Simulation summary

Al on In's site with added H near the interface of amorphous Al2O3 on bixbyite In2O3(001), 6.6 Å into the bixbyite In2O3 from interface 1 | HSE06 (remark: one site in one model; its depth differs with its charge; this method missed its lab check) | thermodynamic charge transition level ε(+3/+1) above the valence-band maximum of bixbyite In2O3 0.78 eV